Calculated properties

AgBr2F2Sb [Pmn21]; PBE+D3(BJ) (remark: doubtful); hole mass (harmonic mean over directions) 1.352 m_e